DFT-r2SCAN gives Ca3 Ge1 N3 (R3̄, No. 148) a percent change of axes for 1 percent of volume (a) of 0.31 and a percent change of axes for 1 percent of volume (c) of 0.38.
DFT-r2SCAN predicts that Co7 W1 (P6̄m2, No. 187) has a percent change of axes for 1 percent of volume (a) of 0.30 and a percent change of axes for 1 percent of volume (c) of 0.41.
DFT-r2SCAN gives D022 VNi₃ a percent change of axes for 1 percent of volume (a) of 0.34 and a percent change of axes for 1 percent of volume (c) of 0.33.
DFT-r2SCAN predicts that MnFeSi (P-62m) has a percent change of axes for 1 percent of volume (a) of 0.23 and a percent change of axes for 1 percent of volume (c) of 0.54.
DFT-r2SCAN gives CoP (Pnma) a percent change of axes for 1 percent of volume (a) of 0.31, a percent change of axes for 1 percent of volume (b) of 0.33 and a percent change of axes for 1 percent of volume (c) of 0.36.
DFT-r2SCAN predicts that dolomite-type SrSn(BO₃)₂ (R3̄, No. 148) has a percent change of axes for 1 percent of volume (a) of 0.16 and a percent change of axes for 1 percent of volume (c) of 0.67.
DFT-r2SCAN predicts that B6 Ba2 O12 Zn1 (P1̄, No. 2) has a percent change of axes for 1 percent of volume (a) of 0.04, a percent change of axes for 1 percent of volume (b) of 0.06 and a percent change of axes for 1 percent of volume (c) of 0.82.
DFT-r2SCAN predicts that Na3Fe2S4 (Pnma) has a percent change of axes for 1 percent of volume (a) of 0.34, a percent change of axes for 1 percent of volume (b) of 0.25 and a percent change of axes for 1 percent of volume (c) of 0.41.
DFT-r2SCAN predicts that tetragonal SrCuO₂ has a percent change of axes for 1 percent of volume (a) of 0.24 and a percent change of axes for 1 percent of volume (c) of 0.53.
r2SCAN+rVV10 gives Cl1 O3 Sb1 Te1 (Pnma, No. 62) a percent change of axes for 1 percent of volume (a) of 0.48, a percent change of axes for 1 percent of volume (b) of 0.19 and a percent change of axes for 1 percent of volume (c) of 0.33.
DFT-r2SCAN predicts that calcium-ferrite-type CaGa₂O₄ (Pnma, No. 62) has a percent change of axes for 1 percent of volume (a) of 0.39, a percent change of axes for 1 percent of volume (b) of 0.30 and a percent change of axes for 1 percent of volume (c) of 0.30.
r2SCAN+U predicts that CrNbF6 (I4/mmm) has a percent change of axes for 1 percent of volume (a) of 0.17 and a percent change of axes for 1 percent of volume (c) of 0.66.
DFT-r2SCAN gives O9 S2 Sb2 (P4₁2₁2, No. 92) a percent change of axes for 1 percent of volume (a) of 0.17 and a percent change of axes for 1 percent of volume (c) of 0.66.
DFT-r2SCAN gives melilite-type Ba₂ZnGe₂OS₆ a percent change of axes for 1 percent of volume (a) of 0.31 and a percent change of axes for 1 percent of volume (c) of 0.38.
r2SCAN+U predicts that Mo2 O12 Y5 (C2, No. 5) has a percent change of axes for 1 percent of volume (a) of 0.29, a percent change of axes for 1 percent of volume (b) of 0.40 and a percent change of axes for 1 percent of volume (c) of 0.30.
r2SCAN+rVV10 predicts that Ba3 Hf2 Se7 (I4/mmm, No. 139) has a percent change of axes for 1 percent of volume (a) of 0.32 and a percent change of axes for 1 percent of volume (c) of 0.36.